[r2SCAN+rVV10+SOC] trigonal Y6CoSn2 (P31m), neutral antisite Y on the Sn sublattice, 27-atom simulation cell: density of states within about 0.4 eV of the Fermi level = 1.008 states/eV per atom
[HSE] hexagonal Zr6GeSb2(10-10) slab (P-62m), slab thickness = 13.0 Å (remark: doubtful: it includes the strain energy of another functional's geometry): surface energy = 1.66 J/m2